DFT results

We ran DFT (PBEsol) on interstitial O at the Σ3 (112)[1-10] symmetric tilt grain boundary in fluorite CoSi2 (0.96 solutes per nm² of boundary) (remark: not checked against measurements) and found that its segregation energy from the same sort of site in bulk CoSi2 (negative if bound) at the most stable site is -1.46 eV. We ran ωB97M-V//PBE0-D3(BJ) on the gas-phase reaction GeH3(iPr) → GeH2 + C3H8 (remark: this method missed its lab check) and found that its Δ‡H at 298 K (one step) is 251.5 kJ mol⁻¹, its one-step Gibbs energy of the transition state relative to the reactants at 298 K and 1 bar is 249 kJ mol⁻¹, its one-step Gibbs energy of the transition state relative to the reactants at 500 K and 1 bar is 248 kJ mol⁻¹ and its one-step Gibbs energy of the transition state relative to the reactants at 700 K and 1 bar is 247 kJ mol⁻¹. When a random atom in amorphous In-Zn oxide (In:Zn = 1:5) (defect-free) is calculated with r2SCAN ΔSCF (remark: not checked against measurements; a learned potential made the glass), the avg. ΔBE(In 3d) (4 sites, vs. mean In BE of the defect-free film) is -0.29 eV, the In 3d chemical shift with respect to the average In 3d binding energy in the defect-free film, lowest of 4 sites is -0.56 eV, the In 3d chemical shift with respect to the average In 3d binding energy in the defect-free film, highest of 4 sites is -0.14 eV, the 1-standard-deviation spread of the In 3d XPS chemical shift over 4 sites is 0.19 eV, the avg. ΔBE(O 1s) (16 sites, vs. mean O BE of the defect-free film) is 0.02 eV and the O 1s chemical shift with respect to the average O 1s binding energy in the defect-free film, lowest of 16 sites is -0.52 eV. When the bcc Mo(110) / 3.6 Si atoms per nm² / bcc Mo(110) junction (listed from the bottom up, close-packed rows parallel) is calculated with r2SCAN meta-GGA (remark: this method missed its lab check; an idealized interface; the parted faces rebuild), the W_sep,min is 5.44 J m-2. When gaseous AlC7H14N3, the monomer of Al2(C5H8N3)2(Me)4 (C5H8N3 has SMILES C1CN2CC[N-]C2=N1) (from the crystal with space group P-1, 2 formula units per primitive cell, an ordered model of a disordered crystal) is calculated with rev-vdW-DF2, the magnitude of the molecular dipole is 3.97 D. When the gas-phase reaction GaCl2(acac) → GaCl(acac) + Cl (acac: acetylacetonato) is calculated with CCSD(T)//PBE0-D3(BJ) (remark: not checked against measurements), the bond dissociation energy at 298 K (as an enthalpy) is 440.2 kJ mol⁻¹. When bis(tert-butylimido)bis(dimethylamido)molybdenum adsorbed on a full inhibitor layer of acetic acid (bound by AcOH + OH* → C2H3O2* + H2O; 3.4 per nm²) on amorphous SiO2 with 4.1 OH per nm² (1.45 nm² cell) is calculated with transition-state theory on ωB97M-V//r2SCAN+rVV10 (remark: not checked against measurements; one patch of a glass that a learned potential made; the slab has a lower form; with estimated vibrations), the activation energy of non-dissociative desorption at 250 °C (Arrhenius) is 0.86 eV, the log10(k_des/s⁻¹) for molecular desorption at 150 °C is 9.5, the log10(k_des/s⁻¹) for molecular desorption at 250 °C is 11.4 and the log10(k_des/s⁻¹) for molecular desorption at 350 °C is 12.7. We ran HSE06 hybrid DFT on sodium incorporated on the silicon sublattice in 3C-SiC and found that its E_ZPL (hole capture, initial charge -1) is 1.64 eV, its relaxation energy for hole capture in charge state -1 is 0.35 eV, its average vibrational quantum for hole capture by a center of charge -1 is 76 meV, its Huang–Rhys factor (lower bound) for hole capture in the -1 charge state is 4.6, its ΔE_b (classical, nonradiative hole capture, q = -1) is 1.21 eV and its photoluminescence peak energy for radiative recombination of a valence-band hole with the defect in charge state -1 is 1.29 eV.